{"formula": "Mg2Ti4CN", "sg": "P-3m1, No. 164", "xc": "PET-MAD-S 1.6 (machine-learned potential)", "B0 [GPa]": 104}
{"formula": "Ga6AsSb5", "sg": "C2, No. 5", "case": "substitutional Zn on the Ga site (next to 4 Sb), 1 in 24", "xc": "r2SCAN", "remark": "doubtful", "substitution energy E_sub [eV]": 0.37}
{"formula": "Sc2HfGa5", "sg": "I4mm", "case": "neutral Sc vacancy, 64-atom cell, from the pure elements", "xc": "r2SCAN", "remark": "doubtful", "ΔEf [eV]": 2.37}
{"formula": "Zr3Ge2 (zirconium germanide)", "sg": "P4/mbm, No. 127", "case": "neutral Ge vacancy, 30-atom cell", "xc": "r2SCAN", "mean outward displacement of first-shell atoms from the defect site [Å]": -0.006, "largest atomic shift in the host crystal [Å]": 0.049}
{"formula": "SrSiO3", "sg": "Pm-3m, No. 221", "case": "substitutional Zr on the Sr site, 1 in 8", "xc": "AM05", "remark": "doubtful: the moment doesn't fit the electron count, so bands are partly filled on this k-mesh", "computed largest gap near EF [eV]": 3.037, "computed energy gap between occupied and unoccupied states [eV]": 0.000}
{"formula": "Rh-In compound RhIn5", "sg": "Pmma, No. 51", "xc": "optB88-vdW", "DOS within ~0.4 eV of EF [states/eV per atom]": 0.379}
{"formula": "Ba2RuSnO6 (barium ruthenium tin oxide)", "sg": "Fm-3m, No. 225", "case": "neutral Ba vacancy, 30-atom cell", "xc": "r2SCAN", "DOS within ~0.4 eV of EF [states/eV per atom]": 0.280, "spin polarization ratio near the Fermi energy [%]": -82.22, "net magnetic moment of the simulation cell (spin only) [Bohr magnetons]": 8.408, "largest single-site spin moment (m_max) [Bohr magnetons]": 1.924}
{"formula": "Ti4Fe2As3 (titanium iron arsenide)", "sg": "Amm2, No. 38", "case": "(010) surface, 22.1 Å film", "xc": "PBEsol", "computed band gap [eV]": 0.00}
{"formula": "Cr-Pt compound CrPt5", "sg": "Cmmm, No. 65", "case": "(010) surface, 17.5 Å film", "xc": "PBEsol+DMFT", "computed band gap [eV]": 0.00}
{"formula": "Cs2WO2F4", "sg": "C2/m, No. 12", "case": "substitutional N on the O site, 1 in 8", "xc": "r2SCAN", "net magnetic moment of the simulation cell (spin only) [Bohr magnetons]": 1, "largest single-site spin moment (m_max) [Bohr magnetons]": 0.660}
{"formula": "Li17CoO18 (lithium cobalt oxide)", "sg": "Cm, No. 8", "case": "close pair", "xc": "PBEsol", "computed energy gap between occupied and unoccupied states [eV]": 0.258}
{"formula": "HfZrSe3Te", "sg": "Pm, No. 6", "case": "neutral Te vacancy (next to 2 Hf and 1 Zr), 24-atom cell", "xc": "SCAN+rVV10", "remark": "doubtful: the moment doesn't fit the electron count, so bands are partly filled on this k-mesh", "net magnetic moment of the simulation cell (spin only) [Bohr magnetons]": 1.646, "largest single-site spin moment (m_max) [Bohr magnetons]": 0.347}